HSE06 predicts that Na7Mg8Au7HfSn3Sb2O28 in P1 has a computed electronic band gap of 1.83 eV. HSE06 predicts that Li3SbTe3 in P213, no. 198 has a computed electronic band gap of 1.79 eV. r2SCAN gives Ba2BiRuO6 (barium bismuth ruthenium oxide) in P63/mmc, no. 194 a computed electronic band gap of 0.25 eV. r2SCAN+rVV10 predicts that Fe2Ti2TeSe in P-4m2, no. 115 has a computed electronic band gap of 1.21 eV. HSE06 gives Sr29La2O32 (strontium lanthanum oxide) in C2/m, no. 12 a computed electronic band gap of 4.55 eV. r2SCAN+rVV10 gives Mg2Zr3Sb3 (magnesium zirconium antimonide) in P63/mcm, no. 193 a computed electronic band gap of 0.00 eV. HSE06 gives HfMoCo2Si2 (hafnium molybdenum cobalt silicide) in Pmc21, no. 26 a computed electronic band gap of 0.00 eV. DD-r2SCANH with spin-orbit coupling predicts that Li2MgZnP2 (lithium magnesium zinc phosphide) in I-42d, no. 122 has a computed electronic band gap of 2.29 eV. HSE06 gives Li4Al2SbTe2I3 in P-4m2, no. 115 a computed electronic band gap of 2.20 eV. G0W0 with spin-orbit coupling gives GeAs2O7 in C2, no. 5 a computed electronic band gap of 5.55 eV. HSE06 predicts that NiW4S8 in R3m has a computed electronic band gap of 0.85 eV. HSE06 predicts that ScAl3O6 (scandium aluminum oxide) in R3, no. 146 has a computed electronic band gap of 7.19 eV.